Computed values

Formula, Space group, Case, Functional, Remark, Result
ZB GaAs, -, "arsenic-site vacancy, charge +2, spin 1/2, about C3v symmetry, nucleus: Ga with 3 As at 2.41 to 2.42 Å, with the most spin, mean of 3 alike", HSE, this charge is never the stable one; the isotropic part lacks core polarization, ⁶⁹Ga isotropic hyperfine coupling 103 MHz; Ga-69 dipolar hyperfine constant A_dip (A∥ = A_iso + 2A_dip) 31.6 MHz
ligand-exchange pathway from ScCl3 + Al(CH3)3 to Sc(CH3)Cl2 + Al(CH3)2Cl in the gas phase, -, -, CCSD(T)//ωB97X-D3(BJ), not checked against measurements, heat of reaction ΔH at 298 K 45.4 kJ mol⁻¹
AlN, P63mc, "I2 stacking fault on (0001), in a short supercell", r²SCAN, this method missed its lab check on alloys, planar fault energy 206 mJ/m²
amorphous oxide with a metal composition of In:Ga:Zn = 1:3:6, -, "O atom (bonded to 3 Zn; 3.04 Å from the defect) at interstitial H (charge -1; as a hydroxyl; nearest metals Ga at 2.3 Å, Zn at 2.4 Å, Zn at 2.7 Å, Zn at 2.8 Å and In at 3.0 Å)", HSE06 on r2SCAN geometries, "such values missed their lab check; a learned potential made the glass; metals trap two of the electrons, and in HSE06 such forms are almost never as stable as charge +1", ¹⁷O quadrupolar coupling constant C_Q 5.06 MHz
alpha-quartz SiO2, P3221, "F on O's site, net spin 1 μB at charge 0 and 0 μB at charge -1, in a metastable form at charge 0", HISS, one charge is never the lowest (negative U); it has rearranged away from the named sites; one vibration describes it poorly; such values missed their lab check, "S (q = 0, from the q = -1 geometry) 120; effective phonon energy ħΩ in charge state 0, along the 0/-1 configuration coordinate 24 meV; S (q = -1, from the q = 0 geometry) 86; effective phonon energy ħΩ in charge state -1, along the 0/-1 configuration coordinate 35 meV; emission bandwidth at 0 K for hole capture by a center of charge -1 0.67 eV"
ordered Hf0.5Zr0.5O2, "Pc, no. 7", "fluorine atom occupying an oxygen lattice site next to interstitial hydrogen, polar orthorhombic phase, Hf and Zr in alternate (001) planes, charge -2, at a 3-fold site of O, C1 symmetry, local vibrational mode: the highest of 3", r²SCAN, -, mode kinetic energy fraction on the defect H 0.99
interstitial O in non-crystalline InGaZnO4, -, "at a site where it rests at charge 0 as a peroxide ion, with O bonded to Ga at 2.05 Å, and O bonded to In at 2.15 Å, In at 2.21 Å, In at 2.65 Å, Fermi level at the conduction band minimum, against ½O2", r²SCAN, "a learned potential made the glass; not checked against measurements, and a related check on crystals missed; one site in one model", formation energy of the defect in the 0 charge state 0.86 eV; formation energy of the defect in the -2 charge state -0.33 eV
cluster of 3 Ir atoms on Ag(111), -, "lowest-energy isomer identified, without surface reaction", r2SCAN+rVV10, this method missed its lab check, "average adatom–adatom binding energy per atom of the cluster, isolated-adatom reference (positive = attractive) 1.46 eV; dissociation energy for loss of one atom as an isolated adatom 2.31 eV; formation energy per atom relative to the bulk metal 2.83 eV; average energy per atom needed to remove all atoms of the cluster from the surface to vacuum as free atoms 4.75 eV"
amorphous In-Zn-O with In:Zn = 1:3, -, "O atom (neighbours Zn at 1.99 Å (which has 4 O), In at 2.06 Å (4 O), In at 2.18 Å (5 O), In at 2.44 Å (5 O); 2.7 Å from the defect) at an O vacancy (charge 0; the missing O was bonded to 2 In and 1 Zn; nearest metals Zn at 1.6 Å, In at 1.9 Å, In at 2.3 Å, Zn at 2.7 Å and Zn at 3.1 Å)", r2SCAN ΔSCF, not checked against measurements; a learned potential made the glass; it may ionize in a larger cell, core-electron binding energy shift ΔCEBE of O 1s from the O mean in the defect-free film -0.16 eV
reaction Ir(MeCp)(cod)(g) + 9/4 CH3OH(g) → Ir(s) + 7 C2H4(g) + 9/4 CO(g), -, "cod: 1,5-cyclooctadiene", r2SCAN+rVV10//rev-vdW-DF2, "this method missed its lab check, putting depositions too far uphill", "electronic energy change of the reaction, ΔE 5.75 eV; Gibbs reaction energy at 200 °C, all gases at 1 bar each 0.22 eV; Gibbs reaction energy at 300 °C, all gases at 1 bar each -0.81 eV; Gibbs reaction energy at 400 °C, all gases at 1 bar each -1.82 eV"
amorphous oxide with a metal composition of In:Ga:Zn = 1:2:1, -, "Ga atom (neighbours O at 1.86, 1.91, 1.91, 2.03 and 2.20 Å; nearest metal Zn at 2.87 Å; 2.96 Å from the defect) at interstitial H (charge 0; as H on metal; nearest metals Zn at 1.9 Å, Ga at 2.7 Å, Ga at 3.0 Å, Ga at 3.2 Å and Zn at 3.4 Å)", LAK on r2SCAN geometries, a learned potential made the glass; the structure isn't a minimum in HSE06; this form is never the stable one in HSE06, Ns↑ − Ns↓ in the atom's PAW sphere -0.002 electrons; p-orbital spin population in the atom's PAW sphere -0.002 electrons; spin-up minus spin-down d occupation in the atom's PAW sphere 0.000 electrons
SiF3N(CH3)2* dissociation to N(CH3)2* + SiF3* on CoSi2(111)-Si, -, -, RPBE//rev-vdW-DF2, "only an estimate, as no saddle converged; the reactant is unbound in this method, so this means little", activation energy from the adsorbed reactant 1.41 eV
addition of H2O to aqueous [PbCl2(H2O)] with loss of H⁺ to form [PbCl2(OH)(H2O)]⁻, -, -, r2SCAN-D4/SMD//B3LYP-D4 with 12 explicit outer waters, the same calculation in ωB97M-V/SMD missed its lab check; the method's mean absolute error on like measurements is 2.6 log units, pK_a at 25 °C 5.4
amorphous In-Zn-O with In:Zn = 1:1, -, "O atom (bonded to 2 In and 2 Zn; 3.37 Å from the defect) at an O vacancy (charge +2; the missing O was bonded to 2 In and 1 Zn; nearest metals In at 2.0 Å, In at 2.1 Å, Zn at 2.8 Å, Zn at 3.3 Å and Zn at 3.5 Å)", HSE06 on r2SCAN geometries, "such values missed their lab check; a learned potential made the glass; the sign means little, as η is near 1", ¹⁷O quadrupolar coupling constant C_Q -2.70 MHz
gas-phase reaction SePh2 → SePh + Ph, -, -, a collision-limit estimate on ωB97M(2)//PBE0-D3(BJ), not checked against measurements, log10 of an upper bound on the high-pressure rate constant in s⁻¹ at 200 °C -15.6; log10 of an upper bound on the high-pressure rate constant in s⁻¹ at 300 °C -9.5; log10 of an upper bound on the high-pressure rate constant in s⁻¹ at 400 °C -5.2
Al3Sc, -, "(112) facet, L12 structure, unreconstructed, vicinal to (111), lowest-energy edge termination in PBEsol at midway chemical potentials, whose least coordinated atom is Sc with 7 neighbours, with 0.33 more Sc atoms per period than the crystal and its terraces would have", LDA on rescaled PBEsol geometries, not checked against measurements, vacuum work function 4.0 eV
amorphous Ga-Zn-O with Ga:Zn = 5:1, -, "O atom (bonded to 3 Ga; 2.98 Å from the defect) at interstitial H (charge -1; as a hydroxyl; nearest metals Ga at 2.3 Å, Zn at 2.4 Å, Ga at 2.5 Å, Ga at 2.6 Å and Ga at 2.7 Å)", LAK on r2SCAN geometries, "such values missed their lab check; a learned potential made the glass; metals trap two of the electrons, and in HSE06 such forms are almost never as stable as charge +1; includes a lasting rearrangement of the glass", ¹⁷O quadrupolar coupling constant C_Q 3.58 MHz
gas-phase dissociative electron attachment e⁻ + cyclohexanone → C6H9O (SMILES O=C1[CH]CCCC1) + H⁻, -, -, r2SCAN-D4//ωB97X-D3(BJ), not checked against measurements, thermodynamic energy threshold E_thr at 0 K 2.90 eV
"the aqueous conversion of [Hf(C3H2O4)(H2O)6]²⁺ (square antiprismatic, singlet, ligand bound by 2 carboxyl O) to [Hf(C3H3O4)(OH)(H2O)5]²⁺ (dodecahedral, singlet, ligand bound by 2 carboxyl O, protonated at carboxyl O)", -, "balanced by liquid water; ligand, in any protonation state: malonate", ωB97M-V/SMD//B3LYP-D4 with 12 explicit outer waters and a learned potential's vibrations, not checked against measurements; unsure by about 10 kJ/mol, standard free energy change ΔG° at 25 °C 26.0 kJ mol⁻¹
Pt2Al, "Pnma, no. 62", "r2SCAN-relaxed structure, b < a < c", r2SCAN + Boltzmann transport with a constant relaxation time, this method missed its lab check on Hall coefficients for a constant mean free path; a component's sign depends on the scattering that is assumed, "ordinary Hall coefficient R0 at 295 K in a weak field parallel to a (negative for electron-like carriers) 3.21 ×10⁻¹⁰ m³/C; normal Hall coefficient at 295 K (low field along b, negative for n-type conduction) 1.16 ×10⁻¹⁰ m³/C; ordinary weak-field Hall coefficient at 295 K with the field along the c axis (negative for electron-like carriers) 3.47 ×10⁻¹⁰ m³/C; direction-averaged initial slope dρ_H/dB of the ordinary Hall resistivity at 295 K (negative if electron-like) 2.61 ×10⁻¹⁰ m³/C"
MgF2(110), -, "reaction Mg* + F* + Hacac(g) → Mg(acac)* + HF(g) at a top Mg atom (originally bonded to 5 F), 1.58 nm² cell", RPBE//r2SCAN+rVV10, not checked against measurements, ligand-uptake reaction energy 0.40 eV
pair of neutral Ar and Pd atoms in vacuum, -, "lowest electronic state found, interaction energy divided by the bare nuclear Coulomb repulsion", scalar-relativistic r2SCAN, not checked against measurements, screening function χ at an internuclear separation of 1.2 Å 0.00470; screening function χ at an internuclear separation of 1.3 Å 0.00330; screening function χ at an internuclear separation of 1.4 Å 0.00228; screening function χ at an internuclear separation of 1.5 Å 0.00154; screening function χ at an internuclear separation of 1.6 Å 0.00101; screening function χ at an internuclear separation of 1.8 Å 0.000388
atomic H adsorbed on Mo(321) precovered with 10.8 H per nm², -, 1.67 nm² cell, RPBE//rev-vdW-DF2, the same calculation in rev-vdW-DF2 missed its lab check on clean surfaces, "ΔE_form, H2(g) reference -0.25 eV"
hydroxylated α-Al2O3(0001) surface with 15.3 bridging OH groups per nm², -, "band of the O-H stretch of hydrogen-bonded OH bonded to two Al (one mode per cell) at the reacting site after the step O-H* + O-HfCl3* → (O)2HfCl2* + HCl (earlier: HfCl4 binds at O-H and loses Cl as HCl), lateral cell size 1.4 nm²", r2SCAN+rVV10, not checked against measurements; the product may have lower forms, infrared band strength per cell for out-of-plane polarisation 0.0 km/mol